DFT results

At the r2SCAN+U level, tetragonal LuMoF5 (space group #83) shows a magnetic moment per atom of 0.00 μ_B/atom.